formula, space group, system, theory, remark, result
W2Nb3C5, P-6m2, -, DFT-HSE06, -, density of states within about 0.2 eV of the Fermi level 0.433 states/eV per atom
Al7Cu, Cmmm, -, r2SCAN+D3(BJ)+SOC, -, density of states within about 0.2 eV of the Fermi level 0.316 states/eV per atom
D0a NbNi3, -, uniaxial strain ∥ [010]: -1%, v2-sregTM, -, density of states within about 0.2 eV of the Fermi level 0.643 states/eV per atom
LaPd2Ti, P4/mmm, using the LaScPd2 cell parameters, DFT-HSE06, -, density of states within about 0.2 eV of the Fermi level 0.747 states/eV per atom
Sr2Li2CoO2S2, I4/mmm, -, PBEsol+SOC, -, "density of states within about 0.2 eV of the Fermi level 0.317 states/eV per atom; largest spin moment on one atom 1.639 μB; largest orbital moment on one atom, in size 0.082 μB"
GaTaW2, P4/mmm, using the TaV2Ga cell parameters, r2SCAN+rVV10, -, density of states within about 0.2 eV of the Fermi level 0.619 states/eV per atom; mean Fermi velocity 4.104 10⁵ m/s
Al3RhSn2Y3, P-62m, -, DFT-PBEsol, -, density of states within about 0.2 eV of the Fermi level 0.266 states/eV per atom; shear modulus (Hill average) 59.94 GPa; Young's modulus (Hill average) 146.7 GPa; elastic constant C11 144.1 GPa; elastic constant C12 49.19 GPa; elastic constant C13 61.15 GPa
MoN5Ta2W2, P3m1, uniaxial strain ∥ [0001]: +0.8%, AM05, -, "density of states within about 0.2 eV of the Fermi level 0.402 states/eV per atom; energy relative to the unstrained cell 1.200 meV/atom; uniaxial stress, positive in tension 4.966 GPa"
delafossite CuScO2, R-3m, -, DFT-r2SCAN, -, density of states within about 0.2 eV of the Fermi level 0.732 states/eV per atom; mean Fermi velocity 2.067 10⁵ m/s; spin polarisation near the Fermi level -63.75 %; largest spin moment on one atom 0.796 μB
O2SrZn, P4/mmm, -, WC, -, density of states within about 0.2 eV of the Fermi level 0.087 states/eV per atom
A15 SnV3, -, -, HSE12, -, density of states within about 0.2 eV of the Fermi level 0.575 states/eV per atom
Ag5Cu3, P4/mmm, uniaxial strain ∥ [110]: -0.75%, r2SCAN+D4, -, "density of states within about 0.2 eV of the Fermi level 0.260 states/eV per atom; energy relative to the unstrained cell 0.070 meV/atom; uniaxial stress, positive in tension -0.390 GPa"
CdLa3O, Pm-3m, +1% uniaxial strain along [110], DFT-r2SCAN, doubtful, density of states within about 0.2 eV of the Fermi level 0.625 states/eV per atom
AgCu8, I4/mmm, -, DFT-r2SCAN, "doubtful: the k-mesh, or the interpolation on it, may be too coarse", density of states within about 0.2 eV of the Fermi level 0.287 states/eV per atom
AuBi, Cmcm, -, DFT-PBEsol, -, density of states within about 0.2 eV of the Fermi level 0.449 states/eV per atom; mean Fermi velocity 7.963 10⁵ m/s; shear modulus (Hill average) 8.72 GPa; Young's modulus (Hill average) 24.87 GPa; Poisson's ratio (Hill average) 0.426; longitudinal speed of sound in a polycrystal 2.258 km/s
AlBaPdSi2, I-4m2, -, DFT-HSE06, -, density of states within about 0.2 eV of the Fermi level 0.242 states/eV per atom
ScZn3, P6_3/mmc, -, DFT-PBEsol, -, density of states within about 0.2 eV of the Fermi level 0.474 states/eV per atom
CV2, P-3m1, applied [0001]–[1-100] shear of +3.6%, DFT-r2SCAN, -, density of states within about 0.2 eV of the Fermi level 0.467 states/eV per atom; mean Fermi velocity 2.471 10⁵ m/s; energy relative to the unstrained cell 2.489 meV/atom; shear stress 1.237 GPa
AgAu2Si, R-3m, -, BEEF-vdW, -, density of states within about 0.2 eV of the Fermi level 0.317 states/eV per atom; mean Fermi velocity 9.280 10⁵ m/s
AlCoTi, I4mm, "uniaxial [001] strain of -1.5%, laterally clamped", DFT (LDA), -, "density of states within about 0.2 eV of the Fermi level 0.885 states/eV per atom; mean Fermi velocity 2.367 10⁵ m/s; energy relative to the unstrained cell 1.985 meV/atom; uniaxial stress, positive in tension -3.239 GPa"
SeTa2, P4/nmm, biaxially strained by +1% in the (001) plane, vdW-DF, -, "density of states within about 0.2 eV of the Fermi level 0.685 states/eV per atom; energy relative to the unstrained cell 3.320 meV/atom; mean in-plane stress, positive in tension 2.630 GPa"
CGeSi2, P3m1, biaxially strained by +0.8% in the (0001) plane, r2SCAN+SOC, -, "density of states within about 0.2 eV of the Fermi level 0.171 states/eV per atom; mean Fermi velocity 4.404 10⁵ m/s; energy relative to the unstrained cell 1.389 meV/atom; mean in-plane stress, positive in tension 1.842 GPa"
NbPSe, Immm, -, DFT-HSE06, -, density of states within about 0.2 eV of the Fermi level 0.265 states/eV per atom
AsPtY, P6_3mc, -, DFT-r2SCAN, -, density of states within about 0.2 eV of the Fermi level 0.297 states/eV per atom
LaTi2In3, P4/mmm, on the lattice of LaSc2In3, DFT-PBEsol, -, density of states within about 0.2 eV of the Fermi level 1.122 states/eV per atom; spin polarisation near the Fermi level -22.28 %; largest spin moment on one atom 0.548 μB
S2SeTeTi2, P3m1, -, DFT-PBEsol, -, density of states within about 0.2 eV of the Fermi level 0.400 states/eV per atom
OScTi, P4/nmm, -, OFR2, -, density of states within about 0.2 eV of the Fermi level 0.729 states/eV per atom
TaTiW, Imma, using the ZrTiW cell parameters, DFT-PBEsol, -, "density of states within about 0.2 eV of the Fermi level 0.996 states/eV per atom; Drude plasma energy (mean over directions) 3.466 eV; resistivity times mean free path, ρλ (mean over directions) 12.12 10⁻¹⁶ Ω m²"
RhSi2Ti2, P4/mbm, -, DFT-r2SCAN, -, density of states within about 0.2 eV of the Fermi level 0.495 states/eV per atom
LaCu2Zn2, I4/mmm, +3% biaxial strain in the (110) plane, DFT-HSE06, -, "density of states within about 0.2 eV of the Fermi level 0.502 states/eV per atom; energy relative to the unstrained cell 5.233 meV/atom; mean in-plane stress, positive in tension 2.063 GPa"
Hf3ZrC2N2, P4mm, -, DFT-PBEsol, -, density of states within about 0.2 eV of the Fermi level 0.200 states/eV per atom
Nb2CrMn, Fm-3m, -, SCAN+rVV10, -, density of states within about 0.2 eV of the Fermi level 0.817 states/eV per atom; mean Fermi velocity 4.145 10⁵ m/s